## second transition state in the aqueous oxidation of the Si-H bond of SiH2(GeH3)-H (a cluster model of SiGe) by H2O2 with HF, 3 further explicit waters, etchant at 1 mol/L, its parts already together, multistep oxidation; at this point: H-O forms, Si-H breaks and O-O breaks
B3LYP-D4/C-PCM results
distance between the central Si and the leaving H: 1.543 Å
imag. freq. (abs. value): 554 cm^-1

## amorphous ternary oxide containing indium and gallium in a mole ratio of 1 to 2, O atom (bonded to 3 Ga; 2.54 Å from the defect) at an O vacancy holding one H (charge +1; as H on metal; the missing O was bonded to 1 In and 2 Ga; nearest metals Ga at 1.9 Å, In at 2.2 Å, Ga at 2.3 Å, Ga at 3.1 Å and Ga at 3.7 Å)
HSE06 on r²SCAN geometries results
remark: such values missed their lab check; a learned potential made the glass
¹⁷O quadrupolar coupling constant C_Q: 5.13 MHz

## cubic HfN in Fm-3m, free-standing 1.35 nm thick (100) film, 6 atomic layers thick, [011] transport direction, T = 300 K
PBEsol on rescaled r²SCAN geometries results
remark: not checked against measurements
ballistic conductance per unit width: 16.1 G₀/nm
ballistic conductance per unit area: 0.926 ×10¹⁵ S/m²
ballistic conductance per unit area normalised by its bulk value: 0.792
ratio of electrical conductivity to that of the bulk for a common constant relaxation time: 0.731

## the reaction CH3OH* → CH2OH* + H* on Mo(321) precovered with 3.0 (CH3)3CN per nm², 1.67 nm² cell
optB88-vdW//rev-vdW-DF2 results
remark: not checked against measurements; the layer has a lower arrangement that the search missed; the search may have missed a lower arrangement of the layer
energy change of the surface reaction, each species adsorbed on its own: -0.70 eV

## amorphous In-Ga-Zn oxide (In:Ga:Zn = 2:3:1), In atom (with a share of the trapped electrons; neighbours O at 2.09, 2.13, 2.15 and 2.62 Å; nearest metal In at 2.88 Å; 3.48 Å from the defect) at interstitial H (charge -1; as a hydroxyl; nearest metals Ga at 2.5 Å, In at 2.6 Å, In at 2.7 Å, In at 3.0 Å and In at 3.2 Å)
r2SCAN results
remark: a learned potential made the glass; it may ionize in a larger cell; metals trap two of the electrons, and in HSE06 such forms are almost never as stable as charge +1
sphere-projected s population difference for the same atom (defective minus defect-free): 0.16

## monoclinic (P21/c) ZrO2 with Al on 6.25% of cation sites and H on 3.12% of anion sites, fully relaxed Zr30Al2O62H2 supercell, one special quasi-random structure
PBEsol results
direction-averaged clamped-strain static permittivity: 19.9
minimum principal static dielectric constant (clamped, constant strain): 16.6
middle eigenvalue of the static dielectric tensor at fixed strain: 20.5
maximum principal static dielectric constant, strain-clamped: 22.7

## Mg-Si co-doped wurtzite AlN with 8.33% Mg and 8.33% Si on the cation sites, (0001) epitaxial film, biaxial strain of +3%, alloy modelled by one Al40Mg4Si4N48 SQS, spatially uniform P reversal passing through hexagonal BN-like layers
r²SCAN+rVV10 results
mean anion travel with respect to the cation sublattice: 1.071 Å
effective charge of an anion over its travel: -3.06 e

## SiO2-on-GaN heterostructure with (1-100) substrate orientation, Si atom (bonded to 1 H at 1.44 Å and 3 O at 1.58 to 1.63 Å; bonded to the added H; 1.9 Å into the amorphous SiO2 from the interface) at an N vacancy with added 2 H (charge +1; 0.3 Å into the amorphous SiO2 from the interface) in a stack
PBEsol ΔSCF on HSE06 geometries results
remark: atoms' shifts narrowly missed their lab check; one small model of the interface; atoms move off their sites; a lower structure may be missing; the frozen core made Si's shifts 12% too large in test molecules
Si 2p XPS peak shift toward higher binding energy from the average position inside the amorphous SiO2 before the defect is introduced: -0.26 eV
Si 2p ΔBE (initial-state part, ref. mean BE inside a-SiO2 without the defect): 0.21 eV
Si 2p final-state shift, referenced to the mean peak position in the interior of the pristine amorphous SiO2: -0.47 eV

## amorphous ternary oxide containing indium and zinc in a mole ratio of 5 to 1, O atom (bonded to 4 In; 3.77 Å from the defect) at an O vacancy with one H 2.8 Å away (charge -1; as H on metal; the missing O was bonded to 2 In and 1 Zn; the metals nearest to the vacant site are In at 1.8 Å, Zn at 1.9 Å, In at 2.5 Å, Zn at 2.7 Å and In at 3.6 Å)
LAK on r²SCAN geometries results
remark: such values missed their lab check; a learned potential made the glass; it may ionize in a larger cell; metals trap two of the electrons, and in HSE06 such forms are almost never as stable as charge +1
¹⁷O quadrupolar coupling constant C_Q: 2.14 MHz

## monoclinic HfO2 in P21/c, F on O's site next to Lu on Hf's site, charge +1, spin 1/2, on the O site with 3 Hf at a mean 2.08 Å, about C1 symmetry, nucleus: Hf with 7 O at 2.04 to 2.26 Å, 3.51 Å from the atom with the most spin
DD-PBE0 on HSE06 geometries results
spin density integrated over the atom's Voronoi cell: -0.003 electrons

## clean Ru(0001), band of the scissor of CH2 bonded to O and Ru (one mode per cell) at the reacting site after the step OMe* → H2C=O* + H* (earlier: OMe is adsorbed alone), simulation cell of 1.0 nm²
rev-vdW-DF2 results
remark: not checked against measurements; the product may have lower forms
surface-normal component of the infrared intensity per cell: 1.2 km/mol

## α-cristobalite SiO2(101) with 4.9 single silanols per nm², band of the Hf-Cl stretch of Cl bonded to Hf (one mode per cell) at the reacting site after the step Zr-O-H* + HfCl4 → Zr-O-HfCl3* + HCl (earlier: ZrCl4 binds at O-H and loses Cl as HCl, then H2O replaces the grafted group's Cl with OH, releasing HCl (three times)), 1.6 nm² cell
r²SCAN+rVV10 results
remark: such values missed their lab check in r2SCAN+rVV10; the product may have lower forms; less sure, as it couples to atoms that were held
band position (harmonic approximation): 327 cm^-1
harmonic wavenumber with deuterium substituted for hydrogen: 321 cm^-1

## 4H-SiC in P63mc, B on Si's site next to interstitial F, 4H polytype, charge -1, spin 1/2, on the quasi-cubic site of Si, about C1 symmetry, nucleus: F with 1 B at 1.39 Å, part of the defect, 1.9 Å from the atom with the most spin
r²SCAN on HSE06 geometries results
remark: this charge is never the stable one; in a test radical the isotropic part was over 25% off the all-electron value
Fermi contact hyperfine constant for ¹⁹F: 1238 MHz
anisotropic ¹⁹F hyperfine constant b (A∥ = a + 2b): 123 MHz

## Rh in place of one Pt atom 4.6 Å below the Pt(111) surface
BEEF-vdW on rescaled rev-vdW-DF2 geometries results
remark: the same calculation in rev-vdW-DF2 missed its lab check on pure metals
substitution energy of Rh for Pt relative to bulk Rh and bulk Pt: -0.04 eV

## Σ27 (115)[1-10] symmetric tilt GB in fcc Cu containing F, segregant areal density 1.0 nm^-2
r2SCAN results
remark: this method missed its lab check; may depend on the cell's size
minimum segregation energy over all sites, relative to the most stable bulk Cu site (negative if bound): -0.38 eV

## reaction RhCp(CO)2* + H* → Rh(CO)2* + CpH* on Rh(111)
harmonic transition-state theory on rev-vdW-DF2 results
remark: this method missed its lab check on barriers; a ligand is bound by another atom than usual; the path may rise further; only an estimate, as no saddle converged
log10 of the site-normalized backward rate constant in s⁻¹ at unit coverages, 300 °C: 8.8

## amorphous multicomponent oxide with In, Ga and Zn cations in a mole ratio of 4:1:1, O atom (bonded to 3 In; 3.10 Å from the defect) at interstitial H (charge +1; as a hydroxyl; nearest metals Ga at 2.6 Å, In at 2.6 Å, In at 2.8 Å, In at 3.0 Å and In at 3.3 Å)
r2SCAN results
remark: such values missed their lab check; a learned potential made the glass; the structure isn't a minimum in HSE06; includes a lasting rearrangement of the glass
¹⁷O quadrupolar coupling constant C_Q: 4.13 MHz
ηQ: 0.18

## amorphous ternary oxide containing gallium and zinc in a mole ratio of 1 to 1, metal with a share of the trapped electrons at an O vacancy (charge 0)
HSE06 ΔSCF on r²SCAN geometries results
remark: not checked against measurements; a learned potential made the glass; some sites include a lasting rearrangement of the glass
site-averaged Ga 2p CLS (38 Ga sites, site BE minus mean Ga BE in the defect-free film): -0.34 eV
Ga 2p BE shift vs. the defect-free film's Ga mean (lowest of 38 Ga sites): -1.07 eV
ΔBE(Ga 2p) relative to the Ga mean in the defect-free film (max of 38 Ga sites): 0.16 eV
site-to-site variation (1σ) in the Ga 2p core-level shift across the 38 sites where the atom in question is Ga: 0.28 eV
site-averaged Zn 2p CLS (21 Zn sites, site BE minus mean Zn BE in the defect-free film): 0.10 eV
Zn 2p BE shift vs. the defect-free film's Zn mean (lowest of 21 Zn sites): -0.50 eV

## 2L MgCl2 with parallel AbC BcA stacking, stacking sequence read from the bottom up, capital letters denote anions
HSE06 on r²SCAN+rVV10 geometries results
remark: not checked against measurements; the conduction edge is a shallow state that may depend on the vacuum's width
calculated E_gap: 7.35 eV

## gas-phase protolysis Pt(CH3)(cod)F + HF → Pt(cod)F2 + CH4, cod: 1,5-cyclooctadiene
r²SCAN-D4//ωB97X-D3(BJ) results
remark: the same calculation in ωB97M-V missed its lab check on activation energies
enthalpy of activation at 298 K (singlet pathway, from separated reactants): 96.8 kJ mol⁻¹

## amorphous ternary oxide containing gallium and zinc in a mole ratio of 5 to 1, O atom (neighbours Ga at 1.80 Å (which has 3 O), Ga at 1.90 Å (4 O), Ga at 1.92 Å (5 O); 2.82 Å from the defect) at an O vacancy holding one H (charge +1; as H on metal; the missing O was bonded to 3 Ga; nearest metals Ga at 1.7 Å, Ga at 1.8 Å, Ga at 2.6 Å, Ga at 3.3 Å and Ga at 3.4 Å)
HSE06 on r²SCAN geometries results
remark: such values missed their lab check; a learned potential made the glass; includes a lasting rearrangement of the glass
¹⁷O quadrupolar coupling constant C_Q: 4.33 MHz
ηQ: 0.43

## clean Co(0001), ordered monolayer of the phosphonic acid C18H39O3P (R-PO(OH)2 → RPO3H* + ½ H2, R = octadecyl), grafting density 3.81 molecules/nm², 1 per simulation cell
rev-vdW-DF2 results
remark: not checked against measurements; uncertain by about 0.2 μB
FM slab spin moment difference, coated minus uncoated: 0.0 μB per molecule

## amorphous multicomponent oxide with In, Ga and Zn cations in a mole ratio of 2:1:3, Zn atom (bonded to 3 O; to 4 O without the defect; 1.77 Å from the defect) at an O vacancy (charge 0; the missing O was bonded to 2 In and 2 Zn; nearest metals In at 1.6 Å, Zn at 1.8 Å, In at 2.3 Å, Zn at 2.5 Å and Zn at 3.4 Å)
r2SCAN results
remark: not checked against measurements; a learned potential made the glass; with the core hole its sign may differ
initial-state ΔBE(Zn 1s) vs. the Zn mean in the defect-free film: 0.65 eV
initial-state zinc 1s core-electron binding energy minus that of the same atom without the defect: 0.73 eV

## rutile SnO2 in P42/mnm, In on Sn's site next to Nb on Sn's site, charge +1, spin 1/2, about Cs symmetry, nucleus: O with 2 Sn at 2.16 to 2.18 Å and 1 In at 2.28 Å, with the most spin
DD-PBE0 on HSE06 geometries results
¹⁷O isotropic hyperfine coupling constant: -51.3 MHz
¹⁷O anisotropic hfi parameter (A∥ − a)/2: -131 MHz
e²qQ/h for ¹⁷O: -13.5 MHz
spin density integrated over the atom's Voronoi cell: 0.895 electrons

## bare monoclinic ZrO2(-111), Cl atom (in Cl3Ti; bonded to Ti, and to Zr of the surface) of the adsorbed product of the step TiCl3* → TiCl2* + Cl* (earlier: TiCl4 dissociates at its bond to Cl), coverage 0.75 per nm²
r²SCAN+rVV10 results
remark: the product may have lower forms
d(Cl–Ti): 2.30 Å
Cl–Zr bond length to the surface: 2.88 Å
vertical offset Δz from the highest non-H atom of the pre-adsorption surface: 1.4 Å

## β-Ga2O3, Os_{Ga}, charge state +2, total spin 3/2, Ga site with CN = 6 (avg. Ga–O 2.00 Å), point group ≈ Cs
HSE06 results
total spin population on the Ga atoms: 0.07 electrons
total spin population on the O atoms: 0.84 electrons
total spin population on the Os atoms: 2.09 electrons

## single Re adatom on free-standing graphene containing a reconstructed V2(555-777) divacancy
rev-vdW-DF2 on r²SCAN+rVV10 geometries results
remark: not checked against measurements
through-sheet diffusion barrier from where the atom lands: 1.89 eV

## amorphous Al2O3 sandwiched between two Pt(111) electrodes, O atom (bonded to 2 Al at 1.74 to 1.75 Å and 1 Pt at 2.07 Å; 1.9 Å into the amorphous Al2O3 from the electrode's outer plane) in a stack
LAK ΔSCF on r²SCAN geometries results
remark: atoms' shifts narrowly missed their lab check; one small model of the interface; the oxide's binding energies are probably too high
O 1s XPS peak position in binding energy (EF = 0, calibrated to one measured peak): 529.58 eV

## Mg on Ga's site near the interface of amorphous HfO2 on amorphous InGa3Zn2O8, 0.5 Å into the amorphous InGa3Zn2O8 from interface 2, at a site bonded to 4 O
HISS results
remark: one site in one model; involves a charge at which the stack's own anions bond to each other; the same calculation in HSE06 missed its lab check
effective correlation energy U for defect charge q = 0: -1.04 eV

## first transition state in the aqueous cleavage of the Si-O bond of Si(CH=CH2)(CH3)2-OSiH3 (a cluster model of a silylated oxide or low-k film) by HF, 3 further explicit waters, etchant at 1 mol/L, associative path; at this point: Si-F forms and 2 H transfers
ωB97M-V/SMD//B3LYP-D4 results
WBI of the Si–O bond to the leaving group: 0.51
IAO charge on the central Si atom: 1.51 e
IAO partial charge of the leaving oxygen atom: -1.02 e
Wiberg index of the developing Si···F bond: 0.27

## the gas-phase dissociation Pt(C2H4)(CO)2 → Pt(CO)2 + C2H4
CCSD(T)//ωB97X-D3(BJ) results
remark: not checked against measurements
D_0: 1.01 eV

## MgO, C_{O}, total magnetic moment 2 μB for q = 0 and 1 μB for q = -1
r2SCAN results
ΔQ (0/-1): 1.37 amu^½ Å
max. atomic displacement, 0/-1: 0.10 Å